Calculated properties

## OH-terminated α-cristobalite SiO2(101) with 4.9 OH nm⁻² as single silanols, reaction Sn-O-H* + InMe3 → Sn-O-InMe2* + CH4 (next cycle's ligand exchange; following O-H* + SnCl4 → O-SnCl3* + HCl and then O-SnCl3* + H2O → O-SnCl2(OH)* + HCl and then O-SnCl2(OH)* + H2O → O-SnCl(OH)2* + HCl and then O-SnCl(OH)2* + H2O → O-Sn(OH)3* + HCl; the grafted Sn is bonded to one O and one OH of the surface), 1.63 nm² cell
HSE06-D3(BJ)//r2SCAN+rVV10 results
remark: other bonds change too; the starting surface has a lower form
computed energy gap of the thin slab including surface states at the reaction's saddle point: 4.68 eV
computed band gap of the thin slab after the reaction step (surface states included, any gas-phase product removed): 4.54 eV
energy of the slab's highest occupied state with respect to vacuum after reaction and desorption of any gaseous byproduct: -7.25 eV
slab LUMO energy relative to vacuum after the reaction step (any gaseous product removed): -2.71 eV

## H-terminated Ge(111) (one H per surface Ge atom), etch step (*Ge)3GeH + Br2(g) → (*Ge)2GeHBr + *GeBr (Br2 breaking the Ge-Ge back bond), 1.25 nm² cell
HSE06-D3(BJ)//r2SCAN+rVV10 results
remark: its k-points omit Γ, so the gap may be too wide
computed initial thin-slab band gap including surface states: 1.82 eV
highest occupied level of the slab relative to the vacuum level before reaction: -4.86 eV
slab LUMO energy vs. vacuum before the reaction step: -3.04 eV